Relaxed structures from a DFT study of these cases:
- N on Si's site with added H near the interface of SiO2 on Si(001) (model 3)
- N on Si's site near the interface of SiO2 on Si(001) (model 3)

They can include metastable forms and reference structures, such as a clean host or a free molecule. Learned potentials proposed many of the starting structures, and made any amorphous part.

A periodic cell (H6NO69Si132, charge +1), relaxed in HSE06:
208
Lattice="10.8886 0 0 0 10.8886 0 0.5359 0.1607 30.0152" pbc="T T T"
O 2.857 8.147 0.184
O 8.356 2.67 0.278
Si 4.437 4.101 0.643
Si 1.701 7.062 0.632
Si 1.327 1.226 0.732
Si 3.97 9.273 0.652
Si 7.279 1.534 0.789
Si 7.502 7.331 0.801
Si 9.18 9.067 0.762
Si 9.476 3.733 0.853
Si 2.864 5.381 1.876
Si 8.366 5.468 1.999
Si 0.128 8.165 1.986
Si 5.62 8.162 1.957
Si 2.859 10.862 2
Si 5.707 2.74 2.063
Si 8.33 10.805 2.106
Si 0.091 2.569 2.184
Si 4.27 1.338 3.332
Si 1.537 4.035 3.328
Si 4.269 6.718 3.281
Si 7.028 4.103 3.423
Si 9.761 6.738 3.39
Si 1.497 9.505 3.374
Si 6.884 9.514 3.417
Si 9.678 1.21 3.522
Si 2.9 2.684 4.694
Si 0.208 5.373 4.741
Si 5.599 5.413 4.731
Si 2.898 8.092 4.657
Si 8.319 8.109 4.69
Si 8.345 2.666 4.775
Si 0.183 10.789 4.826
Si 5.574 10.877 4.765
Si 1.554 1.315 6.086
Si 6.968 1.31 6.121
Si 4.251 4.036 6.078
Si 9.744 4.003 6.105
Si 1.562 6.743 6.075
Si 6.975 6.76 6.081
Si 9.672 9.425 6.109
Si 4.227 9.463 6.066
Si 5.612 2.684 7.435
Si 8.343 5.365 7.408
Si 0.167 8.073 7.431
Si 5.607 8.121 7.434
Si 2.883 10.823 7.432
Si 0.211 2.647 7.477
Si 2.896 5.384 7.456
Si 8.33 10.8 7.467
Si 4.262 1.305 8.759
Si 9.709 1.278 8.805
Si 1.584 3.994 8.848
Si 6.99 4.022 8.788
Si 9.713 6.688 8.774
Si 4.245 6.768 8.804
Si 6.973 9.427 8.839
Si 1.51 9.46 8.777
Si 8.342 2.645 10.144
Si 11.054 5.338 10.148
Si 5.621 5.394 10.12
Si 5.598 10.855 10.114
Si 2.992 2.642 10.207
Si 8.338 7.984 10.159
Si 2.861 8.128 10.159
Si 11.061 10.796 10.16
Si 1.581 1.269 11.488
Si 6.941 1.307 11.489
Si 9.688 4 11.526
Si 1.518 6.701 11.489
Si 9.685 9.374 11.458
Si 4.224 9.546 11.473
Si 4.406 4.026 11.576
Si 6.975 6.618 11.579
Si 5.635 8.188 12.73
Si 8.265 10.724 12.722
Si 11.105 2.623 12.793
Si 2.915 5.348 12.828
Si 10.956 7.961 12.846
Si 2.94 10.9 12.937
Si 5.914 2.818 13.011
Si 8.166 5.062 13.01
Si 9.655 1.194 13.949
N 7.271 3.711 13.869
Si 4.265 6.87 14.024
Si 1.507 9.345 14.12
Si 1.528 4.035 14.177
Si 6.871 9.503 14.199
Si 4.303 1.511 14.342
Si 9.512 6.646 14.289
Si 8.234 2.697 15.046
Si 10.915 10.666 15.348
Si 11.036 5.369 15.517
Si 2.88 8.055 15.618
Si 8.194 8.162 15.598
Si 5.538 10.882 15.604
Si 3.002 3.02 15.722
Si 5.201 6.362 16.011
O 1.016 0.814 16.129
Si 9.905 3.601 16.496
Si 7.198 1.268 16.674
Si 9.32 9.797 16.805
Si 1.632 6.519 16.925
Si 3.974 9.679 16.902
Si 3.97 4.703 17.005
Si 0.677 2.029 17.145
O 8.36 0.203 17.155
O 2.186 2.658 17.153
Si 6.853 7.333 17.348
H 2.987 10.63 17.473
O 2.667 5.471 17.648
H 9.348 3.995 17.803
O 6.747 2.17 17.953
O 4.958 4.108 18.134
O 0.883 7.378 18.069
O 9.776 9.104 18.219
O 11.037 1.383 18.52
Si 5.345 8.737 18.494
Si 6.27 3.453 18.807
O 7.473 4.541 18.895
O 9.443 6.523 18.884
Si 10.461 7.796 18.902
Si 7.895 6.087 19.163
O 5.943 9.999 19.339
O 4.779 7.653 19.589
Si 10.842 1.347 20.122
O 5.836 3.022 20.279
O 10.94 8.216 20.378
O 9.269 1.309 20.552
O 0.657 2.681 20.658
O 7.695 6.371 20.746
O 0.613 10.851 20.663
Si 5.604 10.506 20.849
O 4.542 0.825 20.872
O 3.25 3.084 20.944
Si 4.673 2.401 21.214
Si 4.571 7.739 21.208
Si 10.854 9.522 21.335
O 1.565 5.038 21.421
O 6.979 0.161 21.462
Si 1.778 3.42 21.546
O 3.047 7.315 21.504
O 4.937 9.259 21.64
O 9.276 9.797 21.586
Si 8.556 0.354 21.666
O 5.53 6.742 22.024
Si 7.02 6.154 22.215
Si 2.314 6.138 22.341
O 6.979 4.59 22.639
O 5.179 2.624 22.727
O 0.723 9.237 22.717
O 1.564 2.846 23.033
O 8.777 0.983 23.123
O 3.441 5.302 23.139
O 1.323 6.792 23.42
O 7.771 6.977 23.38
Si 6.187 3.54 23.6
H 1.989 3.254 23.792
Si 0.663 8.173 23.931
O 10.036 7.85 24.306
O 7.166 2.568 24.43
Si 8.065 1.226 24.546
O 5.324 4.395 24.663
Si 3.895 5.135 24.67
Si 8.62 7.258 24.734
O 7.159 10.817 24.944
O 1.421 8.773 25.2
O 2.735 4.194 25.31
O 4.019 6.576 25.363
O 8.802 5.858 25.541
O 9.263 1.467 25.595
O 7.939 8.38 25.683
O 5.426 8.823 25.753
Si 6.865 9.563 25.941
H 2.892 10.676 25.954
O 0.753 2.668 26.18
Si 2.164 9.499 26.437
Si 4.52 7.663 26.453
Si 2.029 3.556 26.618
Si 10.149 2.245 26.689
O 9.381 3.64 27.022
Si 8.992 5.217 27.018
O 3.219 8.413 27.059
O 3.125 2.627 27.349
O 5.31 4.138 27.435
O 6.919 10.181 27.441
O 1.072 9.971 27.534
O 1.613 4.775 27.579
O 5.362 6.824 27.564
O 5.366 1.433 27.782
O 7.596 5.395 27.801
O 10.185 6.04 27.769
O 10.349 1.194 27.913
Si 4.574 2.816 28.032
Si 6.021 5.443 28.106
Si 6.155 0.22 28.52
Si 0.593 5.506 28.588
Si 11.025 10.76 28.586
O 9.938 9.721 29.206
O 1.42 6.678 29.328
O 5.121 10.17 29.342
H 7.759 7.239 29.387
O 7.226 0.909 29.505
O 4.419 3.12 29.616
O 10.945 4.415 29.642
O 5.796 5.339 29.716
H 2.433 2.313 29.772
O 0.979 0.309 29.891

A periodic cell (H6NO69Si132, charge +1), relaxed in HSE06:
208
Lattice="10.8886 0 0 0 10.8886 0 0.5359 0.1607 30.0152" pbc="T T T"
O 2.841 8.162 0.185
O 8.341 2.681 0.28
Si 4.432 4.109 0.636
Si 1.687 7.072 0.627
Si 3.955 9.288 0.646
Si 1.311 1.249 0.73
Si 7.266 1.542 0.788
Si 7.487 7.346 0.805
Si 9.169 9.082 0.761
Si 9.459 3.747 0.852
Si 2.853 5.393 1.871
Si 8.35 5.481 2.002
Si 0.114 8.174 1.986
Si 5.602 8.18 1.96
Si 2.841 10.879 1.996
Si 5.694 2.749 2.064
Si 8.316 10.817 2.111
Si 0.07 2.583 2.189
Si 4.251 1.352 3.334
Si 1.519 4.054 3.327
Si 4.247 6.737 3.284
Si 7.011 4.115 3.427
Si 9.742 6.755 3.396
Si 1.478 9.522 3.372
Si 6.863 9.533 3.421
Si 9.656 1.228 3.528
Si 2.88 2.704 4.695
Si 0.193 5.391 4.747
Si 5.583 5.433 4.729
Si 2.873 8.114 4.665
Si 8.296 8.127 4.696
Si 8.321 2.677 4.788
Si 0.161 10.805 4.829
Si 5.551 10.893 4.775
Si 1.535 1.331 6.085
Si 6.938 1.327 6.139
Si 9.722 4.023 6.109
Si 4.232 4.058 6.075
Si 1.534 6.771 6.088
Si 6.951 6.78 6.088
Si 9.646 9.448 6.116
Si 4.202 9.48 6.08
Si 5.582 2.713 7.447
Si 8.325 5.387 7.414
Si 5.577 8.13 7.447
Si 11.018 8.1 7.447
Si 2.86 10.851 7.446
Si 0.191 2.665 7.479
Si 2.895 5.423 7.457
Si 8.287 10.8 7.488
Si 4.234 1.34 8.775
Si 9.7 1.28 8.802
Si 1.595 4.001 8.824
Si 6.954 4.07 8.795
Si 9.659 6.724 8.795
Si 4.236 6.781 8.844
Si 1.485 9.481 8.784
Si 6.936 9.415 8.87
Si 8.263 2.642 10.132
Si 0.205 5.422 10.116
Si 5.563 10.873 10.116
Si 2.974 2.69 10.236
Si 5.608 5.408 10.19
Si 8.267 7.964 10.234
Si 2.834 8.154 10.172
Si 11.025 10.801 10.18
Si 9.931 3.79 11.252
Si 1.555 1.297 11.469
Si 6.917 1.288 11.511
Si 1.528 6.733 11.541
Si 9.643 9.367 11.466
Si 4.172 9.594 11.479
Si 4.388 4.049 11.638
Si 6.893 6.625 11.734
Si 8.248 10.722 12.742
Si 5.531 8.247 12.791
Si 11.11 2.661 12.867
Si 2.981 5.457 12.895
Si 10.875 7.944 12.85
Si 5.87 2.758 13.043
Si 2.872 10.924 12.951
Si 7.422 5.373 13.847
N 7.225 3.59 13.925
Si 9.617 1.223 13.956
Si 1.37 9.41 14.076
Si 1.576 4.098 14.175
Si 4.197 7.026 14.222
Si 6.869 9.511 14.237
Si 4.274 1.461 14.369
Si 9.491 6.644 14.385
Si 8.231 2.656 15.111
Si 10.897 10.759 15.343
Si 2.73 8.255 15.532
Si 11.085 5.378 15.56
Si 5.831 6.035 15.56
Si 3.033 3.032 15.706
Si 8.239 8.227 15.662
Si 5.554 10.882 15.664
O 1.069 0.889 16.063
Si 9.931 3.607 16.511
Si 4.308 4.698 16.707
Si 7.244 1.225 16.764
Si 9.405 9.82 16.844
Si 1.788 6.576 16.85
Si 3.953 9.677 16.902
Si 0.727 2.061 17.135
O 2.21 2.747 17.143
O 8.398 0.165 17.273
O 3.105 5.69 17.261
Si 6.879 7.265 17.316
H 3.078 10.669 17.581
H 9.383 3.989 17.823
O 6.823 2.138 18.04
O 5.086 4.119 18.004
O 1.064 7.19 18.167
O 10.01 9.045 18.153
Si 5.34 8.632 18.422
O 11.122 1.359 18.498
Si 6.337 3.483 18.793
O 7.563 4.54 18.912
O 9.544 6.505 18.907
Si 10.619 7.726 18.901
Si 7.977 6.1 19.144
O 5.941 9.925 19.243
O 4.766 7.598 19.561
Si 10.892 1.331 20.099
O 5.815 3.123 20.256
O 11.054 8.201 20.376
O 9.314 1.275 20.507
O 0.669 2.681 20.642
O 7.738 6.392 20.73
Si 5.631 10.479 20.741
O 0.673 10.847 20.661
O 4.616 0.839 20.762
O 3.253 3.05 20.96
Si 4.701 2.402 21.171
Si 4.581 7.732 21.172
Si 10.919 9.509 21.32
O 7.024 10.99 21.348
O 1.588 5.034 21.405
Si 1.784 3.414 21.54
O 3.061 7.319 21.509
O 9.333 9.766 21.54
Si 8.588 0.311 21.603
O 4.942 9.265 21.568
O 5.55 6.75 21.999
Si 7.04 6.163 22.184
Si 2.329 6.135 22.331
O 6.992 4.6 22.617
O 5.225 2.591 22.687
O 0.752 9.238 22.726
O 1.54 2.86 23.031
O 8.761 0.94 23.07
O 3.455 5.294 23.13
O 1.335 6.78 23.415
O 7.771 6.983 23.37
Si 6.21 3.53 23.561
H 1.979 3.261 23.785
Si 0.674 8.16 23.925
O 10.044 7.838 24.293
O 7.202 2.569 24.393
Si 8.083 1.217 24.5
O 5.332 4.359 24.638
Si 3.918 5.125 24.655
Si 8.622 7.258 24.718
O 7.172 10.823 24.941
O 1.416 8.747 25.213
O 2.749 4.206 25.315
O 4.061 6.565 25.35
O 9.298 1.464 25.535
O 8.791 5.859 25.533
O 7.952 8.385 25.675
O 5.438 8.828 25.75
Si 6.878 9.567 25.932
H 2.889 10.661 25.953
O 0.764 2.676 26.169
Si 4.538 7.659 26.441
Si 2.168 9.48 26.437
Si 10.156 2.24 26.65
Si 2.039 3.56 26.613
O 9.378 3.628 26.995
Si 8.992 5.207 27
O 3.232 8.397 27.051
O 3.13 2.624 27.347
O 5.314 4.141 27.431
O 6.925 10.182 27.438
O 1.083 9.954 27.547
O 1.623 4.767 27.593
O 5.381 6.828 27.561
O 10.19 6.028 27.749
O 5.373 1.437 27.778
O 7.607 5.383 27.808
O 10.344 1.182 27.875
Si 4.578 2.819 28.025
Si 6.03 5.444 28.102
Si 6.156 0.22 28.513
Si 0.591 5.505 28.581
Si 11.025 10.765 28.57
O 9.936 9.735 29.209
O 1.407 6.684 29.326
O 5.116 10.177 29.337
H 7.742 7.251 29.392
O 7.22 0.907 29.51
O 4.422 3.122 29.612
O 10.934 4.427 29.646
O 5.796 5.343 29.714
H 2.423 2.355 29.791
O 0.97 0.34 29.874

A periodic cell (H6NO69Si132, net moment 1 μB), relaxed in HSE06:
208
Lattice="10.8886 0 0 0 10.8886 0 0.5359 0.1607 30.0152" pbc="T T T"
O 2.845 8.152 0.185
O 8.344 2.674 0.281
Si 4.432 4.102 0.65
Si 1.69 7.064 0.638
Si 1.316 1.236 0.738
Si 3.958 9.277 0.659
Si 7.268 1.537 0.798
Si 7.491 7.338 0.807
Si 9.172 9.074 0.767
Si 9.463 3.737 0.861
Si 2.855 5.384 1.881
Si 8.354 5.474 2.005
Si 0.118 8.169 1.992
Si 5.608 8.168 1.966
Si 2.847 10.869 2.005
Si 5.697 2.744 2.072
Si 8.32 10.809 2.115
Si 0.076 2.572 2.193
Si 4.256 1.344 3.341
Si 1.524 4.04 3.336
Si 4.257 6.724 3.292
Si 7.016 4.111 3.432
Si 9.748 6.745 3.398
Si 1.484 9.513 3.381
Si 6.871 9.521 3.426
Si 9.664 1.217 3.534
Si 2.888 2.692 4.705
Si 0.197 5.381 4.749
Si 5.587 5.42 4.743
Si 2.883 8.101 4.666
Si 8.306 8.117 4.701
Si 8.331 2.675 4.786
Si 0.17 10.797 4.837
Si 5.562 10.885 4.775
Si 1.54 1.325 6.098
Si 6.953 1.321 6.132
Si 4.237 4.044 6.092
Si 9.731 4.014 6.116
Si 1.548 6.754 6.085
Si 6.963 6.768 6.094
Si 9.658 9.435 6.121
Si 4.211 9.472 6.076
Si 8.334 5.376 7.425
Si 0.152 8.083 7.445
Si 5.588 8.129 7.442
Si 2.871 10.836 7.446
Si 0.198 2.659 7.488
Si 5.599 2.691 7.452
Si 2.884 5.398 7.467
Si 8.313 10.81 7.479
Si 4.245 1.317 8.781
Si 9.694 1.291 8.814
Si 6.977 4.034 8.804
Si 9.698 6.703 8.796
Si 4.232 6.778 8.821
Si 6.948 9.438 8.846
Si 1.498 9.47 8.789
Si 1.567 4.014 8.858
Si 5.612 5.405 10.14
Si 5.575 10.857 10.136
Si 2.978 2.672 10.216
Si 8.329 2.657 10.159
Si 11.048 5.359 10.173
Si 8.304 7.997 10.167
Si 2.848 8.139 10.176
Si 11.047 10.809 10.167
Si 1.57 1.293 11.484
Si 6.926 1.313 11.499
Si 9.674 4.017 11.54
Si 1.522 6.713 11.521
Si 9.658 9.385 11.452
Si 4.211 9.541 11.507
Si 4.387 4.051 11.599
Si 6.951 6.639 11.609
Si 8.252 10.735 12.733
Si 11.103 2.649 12.796
Si 10.923 7.979 12.832
Si 5.589 8.163 12.786
Si 2.962 5.412 12.881
Si 2.91 10.919 12.934
Si 5.89 2.822 13.018
Si 8.149 5.08 13.03
Si 9.624 1.242 13.945
N 7.251 3.715 13.864
Si 1.421 9.407 14.092
Si 1.55 4.053 14.166
Si 4.256 6.911 14.199
Si 6.867 9.501 14.206
Si 9.514 6.659 14.304
Si 4.283 1.507 14.355
Si 8.213 2.718 15.053
Si 10.876 10.729 15.33
Si 11.064 5.383 15.517
Si 2.785 8.17 15.517
Si 8.203 8.176 15.618
Si 5.538 10.883 15.613
Si 3 3.032 15.736
Si 5.634 5.977 15.823
O 1.014 0.85 16.107
Si 9.896 3.629 16.485
Si 7.204 1.263 16.687
Si 9.336 9.807 16.803
Si 4.128 4.683 16.922
Si 1.708 6.571 16.861
Si 3.961 9.657 16.87
Si 0.664 2.055 17.131
O 8.355 0.192 17.19
O 2.158 2.706 17.161
Si 6.867 7.273 17.334
O 2.874 5.603 17.477
H 3.046 10.63 17.524
H 9.346 4.023 17.794
O 6.762 2.167 17.97
O 0.954 7.316 18.091
O 4.919 4.057 18.2
O 9.85 9.078 18.186
Si 5.338 8.661 18.431
O 11.036 1.385 18.506
Si 6.275 3.449 18.821
O 7.475 4.542 18.915
O 9.501 6.496 18.911
Si 10.52 7.766 18.883
Si 7.932 6.092 19.146
O 5.91 9.948 19.284
O 4.76 7.613 19.564
Si 10.855 1.339 20.104
O 5.876 2.999 20.306
O 10.984 8.21 20.363
O 9.284 1.297 20.544
O 0.674 2.666 20.654
O 7.729 6.37 20.745
O 0.632 10.848 20.653
Si 5.606 10.467 20.79
O 4.561 0.801 20.857
O 3.273 3.061 20.964
Si 4.7 2.373 21.211
Si 4.575 7.713 21.174
Si 10.879 9.512 21.314
O 1.58 5.017 21.417
O 6.994 11 21.396
Si 1.795 3.399 21.542
O 3.051 7.305 21.508
Si 8.56 0.328 21.633
O 4.95 9.231 21.611
O 9.301 9.781 21.572
O 5.531 6.711 21.997
Si 7.028 6.144 22.192
Si 2.317 6.126 22.333
O 6.99 4.582 22.637
O 5.197 2.593 22.735
O 0.734 9.231 22.71
O 1.566 2.834 23.033
O 8.745 0.958 23.099
O 3.44 5.293 23.144
O 1.316 6.777 23.409
O 7.749 6.973 23.381
Si 6.196 3.53 23.591
H 2.008 3.24 23.784
Si 0.658 8.161 23.913
O 10.027 7.844 24.286
O 7.18 2.57 24.435
Si 8.066 1.22 24.529
O 5.329 4.383 24.658
Si 3.905 5.129 24.668
Si 8.611 7.256 24.72
O 7.157 10.82 24.955
O 1.406 8.748 25.199
O 2.745 4.195 25.322
O 4.032 6.571 25.362
O 8.798 5.86 25.538
O 9.281 1.46 25.565
O 7.94 8.38 25.68
O 5.426 8.823 25.762
Si 6.867 9.562 25.946
H 2.875 10.66 25.939
O 0.755 2.67 26.177
Si 2.151 9.483 26.428
Si 4.52 7.659 26.453
Si 2.03 3.555 26.622
Si 10.148 2.24 26.67
O 9.374 3.633 27.004
Si 8.988 5.212 27.009
O 3.213 8.404 27.052
O 3.121 2.622 27.357
O 5.305 4.135 27.436
O 6.919 10.177 27.448
O 1.063 9.961 27.529
O 1.611 4.77 27.587
O 5.36 6.821 27.568
O 5.363 1.43 27.783
O 7.593 5.388 27.797
O 10.182 6.03 27.764
O 10.34 1.187 27.896
Si 4.571 2.813 28.036
Si 6.018 5.439 28.108
Si 6.151 0.217 28.526
Si 0.587 5.502 28.592
Si 11.021 10.761 28.579
O 9.935 9.728 29.21
O 1.41 6.677 29.332
O 5.113 10.169 29.344
H 7.748 7.246 29.392
O 7.217 0.91 29.511
O 4.42 3.118 29.618
O 10.933 4.414 29.645
O 5.795 5.335 29.717
H 2.424 2.336 29.791
O 0.983 0.324 29.872

A periodic cell (H6NO69Si132, charge -1), relaxed in HSE06:
208
Lattice="10.8886 0 0 0 10.8886 0 0.5359 0.1607 30.0152" pbc="T T T"
O 2.844 8.156 0.189
O 8.342 2.677 0.287
Si 1.69 7.068 0.649
Si 1.317 1.243 0.748
Si 4.434 4.109 0.659
Si 3.957 9.281 0.667
Si 7.267 1.54 0.809
Si 7.492 7.344 0.819
Si 9.173 9.081 0.778
Si 9.46 3.741 0.871
Si 2.856 5.389 1.892
Si 8.354 5.478 2.017
Si 0.118 8.173 2.003
Si 5.607 8.173 1.976
Si 2.845 10.872 2.014
Si 5.697 2.747 2.083
Si 8.319 10.814 2.127
Si 0.074 2.576 2.203
Si 1.524 4.044 3.347
Si 4.257 6.728 3.305
Si 4.255 1.348 3.353
Si 7.016 4.113 3.445
Si 9.749 6.749 3.411
Si 1.483 9.517 3.394
Si 6.871 9.525 3.439
Si 9.663 1.221 3.547
Si 2.887 2.695 4.718
Si 2.882 8.105 4.681
Si 8.306 8.119 4.716
Si 8.331 2.678 4.802
Si 0.197 5.384 4.763
Si 5.587 5.42 4.756
Si 5.561 10.888 4.788
Si 0.169 10.8 4.851
Si 1.54 1.329 6.112
Si 6.952 1.323 6.148
Si 4.236 4.047 6.108
Si 9.732 4.017 6.131
Si 1.546 6.758 6.102
Si 6.964 6.767 6.107
Si 9.657 9.438 6.137
Si 4.211 9.476 6.091
Si 8.336 5.379 7.443
Si 0.2 2.663 7.504
Si 5.598 2.694 7.47
Si 2.883 5.402 7.485
Si 0.148 8.085 7.464
Si 5.587 8.126 7.454
Si 2.87 10.84 7.462
Si 8.312 10.812 7.496
Si 4.246 1.319 8.799
Si 9.693 1.296 8.831
Si 6.978 4.037 8.822
Si 9.699 6.703 8.822
Si 4.233 6.78 8.843
Si 1.498 9.473 8.805
Si 1.566 4.019 8.877
Si 6.949 9.429 8.857
Si 5.573 10.841 10.143
Si 2.983 2.682 10.234
Si 8.332 2.663 10.178
Si 5.617 5.41 10.163
Si 11.049 5.359 10.201
Si 8.296 7.991 10.193
Si 2.845 8.143 10.196
Si 11.046 10.812 10.183
Si 1.57 1.303 11.494
Si 6.926 1.296 11.492
Si 1.529 6.715 11.548
Si 9.658 9.383 11.465
Si 4.21 9.539 11.533
Si 9.657 4.036 11.572
Si 4.389 4.06 11.624
Si 6.94 6.644 11.649
Si 8.251 10.731 12.744
Si 11.103 2.662 12.803
Si 5.556 8.145 12.831
Si 2.99 5.447 12.917
Si 10.918 7.979 12.851
Si 2.911 10.932 12.945
Si 5.896 2.793 13.008
Si 8.121 5.089 13.081
N 7.305 3.621 13.792
Si 9.639 1.233 13.946
Si 1.42 9.418 14.093
Si 1.565 4.064 14.163
Si 6.867 9.494 14.218
Si 9.501 6.668 14.332
Si 4.302 6.881 14.312
Si 4.283 1.517 14.369
Si 8.23 2.699 15.043
Si 10.883 10.732 15.336
Si 11.083 5.397 15.515
Si 2.789 8.199 15.507
Si 5.899 5.777 15.63
Si 5.545 10.89 15.621
Si 3.032 3.084 15.747
Si 8.181 8.174 15.655
O 1.018 0.853 16.119
Si 9.905 3.639 16.469
Si 7.218 1.269 16.69
Si 4.243 4.774 16.828
Si 1.743 6.594 16.849
Si 9.336 9.809 16.802
Si 3.962 9.669 16.877
Si 0.681 2.079 17.119
O 8.369 0.203 17.212
O 2.172 2.733 17.154
Si 6.793 7.223 17.298
O 2.962 5.664 17.41
H 3.063 10.659 17.532
H 9.344 4.026 17.777
O 6.769 2.183 17.966
O 0.977 7.281 18.112
O 4.95 4.123 18.162
O 9.896 9.09 18.178
Si 5.343 8.645 18.42
O 11.06 1.424 18.513
Si 6.282 3.485 18.79
O 7.505 4.546 18.94
O 9.496 6.515 18.912
Si 10.536 7.763 18.87
Si 7.918 6.119 19.117
O 5.917 9.936 19.287
O 4.737 7.628 19.579
Si 10.852 1.352 20.099
O 5.855 3.029 20.274
O 10.995 8.212 20.36
O 9.279 1.299 20.535
O 0.649 2.674 20.692
O 7.713 6.403 20.731
O 0.627 10.858 20.652
O 4.563 0.814 20.839
Si 5.604 10.473 20.777
O 3.257 3.062 20.961
Si 4.696 2.389 21.18
Si 4.568 7.735 21.181
Si 10.876 9.515 21.297
O 6.987 0.121 21.4
O 1.576 5.028 21.427
Si 1.788 3.408 21.549
O 3.045 7.326 21.535
Si 8.556 0.326 21.618
O 4.94 9.253 21.622
O 9.296 9.78 21.559
O 5.524 6.738 22.017
Si 7.025 6.168 22.173
Si 2.312 6.138 22.339
O 6.988 4.605 22.628
O 5.194 2.611 22.709
O 0.723 9.24 22.705
O 8.751 0.947 23.092
O 1.575 2.856 23.051
O 3.432 5.301 23.152
O 1.308 6.783 23.42
O 7.756 6.982 23.375
Si 6.196 3.542 23.565
H 2.03 3.268 23.788
Si 0.654 8.174 23.908
O 10.028 7.861 24.305
O 7.182 2.577 24.407
Si 8.066 1.228 24.513
O 5.331 4.38 24.651
Si 3.911 5.134 24.668
Si 8.608 7.266 24.715
O 7.156 10.833 24.96
O 1.411 8.768 25.19
O 2.753 4.206 25.336
O 4.045 6.574 25.366
O 8.796 5.872 25.54
O 9.278 1.476 25.554
O 7.931 8.387 25.679
O 5.421 8.838 25.773
Si 6.865 9.574 25.947
H 2.881 10.668 25.956
O 0.757 2.678 26.184
Si 2.15 9.489 26.428
Si 4.521 7.666 26.457
Si 2.032 3.563 26.629
Si 10.146 2.248 26.665
O 9.374 3.642 27.003
Si 8.987 5.221 27.009
O 3.206 8.403 27.052
O 3.121 2.627 27.365
O 5.305 4.142 27.44
O 1.057 9.963 27.528
O 6.919 10.185 27.452
O 1.61 4.774 27.598
O 5.36 6.83 27.576
O 5.363 1.436 27.79
O 7.593 5.395 27.799
O 10.183 6.036 27.766
O 10.333 1.189 27.887
Si 4.573 2.82 28.043
Si 6.019 5.447 28.114
Si 6.151 0.222 28.533
Si 0.584 5.507 28.601
Si 11.019 10.769 28.579
O 9.937 9.738 29.219
O 1.407 6.681 29.341
O 5.113 10.172 29.349
H 7.75 7.253 29.403
O 7.217 0.915 29.518
O 4.423 3.126 29.624
O 10.925 4.418 29.649
O 5.796 5.34 29.722
H 2.431 2.35 29.811
O 0.989 0.342 29.861
